DFT results

crystal; space group; system; functional; calculated band gap [eV]
rhenium ditelluride; Pa-3; -; DFT (LDA); 0.00
W3GeSi5; Cm; shear strain of +1.5% between the [001] and [010] directions; optB88-vdW; 0.00